HSE06 hybrid DFT run on SnGe₇Te₈ (R3m), (112̄0) surface plane, Ge₄Te₄ termination above SnGe₃Te₄, from the bulk band edges finished: electron affinity χ = 4.01 eV
r²SCAN with HSE06 band edges run on K2ZrGe2O7 (C2/c), Zr on K's site, in the growth that favours it most finished: ΔEf(q = +3) with the Fermi energy at the VBM = -5.49 eV, ΔEf(q = +2) with the Fermi energy at the VBM = -1.93 eV, ΔEf(q = +1) with the Fermi energy at the VBM = -0.07 eV, ΔEf(q = 0) with the Fermi energy at the VBM = 4.97 eV, ΔEf(q = -1) with the Fermi energy at the VBM = 9.19 eV, ΔEf(q = -2) with the Fermi energy at the VBM = 13.81 eV
r2SCAN meta-GGA run on Sr₂Ru₃O₁₀ (P1̄) finished: ΔHf = -1.68 eV atom⁻¹
r2SCAN meta-GGA run on La₆MoO₁₂ (R3̄), neutral molybdenum-site vacancy, Mo-rich growth conditions finished: energy of formation = 13.78 eV
r²SCAN+rVV10 run on GeTe2 (C2/c), (110) surface, ending in Te over Te and 2 Ge finished: direction-averaged surface stress (tensile positive) = -0.2 N/m
r²SCAN with HSE06 band edges run on orthorhombic Cu₂ZnSiSe₄, fluorine substituting for selenium, 2a site (0, 0.35, 0.87), most favorable growth conditions for the defect finished: defect formation enthalpy with the Fermi energy at midgap = 1.90 eV
r²SCAN+rVV10 run on La₄AuO₄I₃ (Amm2) finished: single-layer thickness (outermost atoms, center to center) = 6.25 Å, centre-to-centre layer separation in the crystal = 8.42 Å, minimum interlayer atom–atom distance = 3.80 Å
HSE06 hybrid DFT run on Cr(BF4)2 (C2/c), (110) surface, ending in F over 3 F, from the bulk band edges finished: electron affinity χ = 4.33 eV
r2SCAN meta-GGA run on Ag2Al2Se3S (C2), (110) surface, ending in S over Al, from the bulk band edges finished: electron affinity χ = 4.19 eV
r2SCAN meta-GGA run on Rh2ZnGe (Fm-3m), (111) surface, ending in half a plane of Zn over Rh finished: outward displacement of the outermost Zn atoms relative to the slab centre = -0.10 Å
HSE06 hybrid DFT run on CsP₇ (Pbcm), (110) surface plane, 2 Cs termination above P, from the bulk band edges finished: electron affinity χ = 1.69 eV
HSE06 hybrid DFT run on KS₆Br (P1̄) finished: theoretical Eg (1L) = 3.39 eV
r²SCAN with HSE06 band edges run on monoclinic Bi₂Te₂O₅(TeO₃)₂, tellurium interstitial, Δμ at the growth limit of lowest defect ΔHf finished: ΔEf(q = -2) with the Fermi energy at the VBM = 8.18 eV
r2SCAN meta-GGA run on BiZn2VO6 (P-1), self-trapped electron finished: polaron binding energy = 0.60 eV, depth of the level below the bottom of the conduction band = 1.41 eV, structural distortion energy ΔE_dist = 0.81 eV, activation energy for hopping = 0.27 eV
r2SCAN meta-GGA run on Fe₂Rh₄ZnGa (P4/mmm), (101) surface plane, ZnGa termination above 2 Rh finished: work function φ = 4.66 eV
r2SCAN meta-GGA run on Ca₂TiO₄ (I4/mmm), (001) surface plane, O termination above Ca, from the bulk band edges finished: valence band maximum below the vacuum level = 4.57 eV